DFT results

[transition-state theory on r2SCAN+rVV10 (no better than guessing on published processes)] TiN(111) bearing a full monolayer of O on the next N sites, one third of them capped with H, vs. amorphous SiO₂ at 4.1 OH/nm², initial uptake of tricarbonyl(trimethylenemethane)ruthenium with no inhibitor, precursor at 10 Pa (remark: this method missed its lab check on sticking probabilities; first steps on ideal surfaces, not a film's selectivity; one patch of a glass that a learned potential made; the limits are for a further step that takes 1 s or no time; the reference surface relaxed to a lower form; the slab has a lower form; this approach missed its lab check on selectivity; uptake on oxidised TiN may be too low): lower limit of log10 of the uptake rate on oxidized TiN over that on SiO₂ at 250 °C = -5.9, lower limit of log10 of the uptake rate on oxidized TiN over that on SiO₂ at 350 °C = -6.2, upper bound of the log10 uptake-rate ratio of oxidised TiN to SiO₂ at 250 °C = -4.4, upper bound of the log10 uptake-rate ratio of oxidised TiN to SiO₂ at 350 °C = -1.4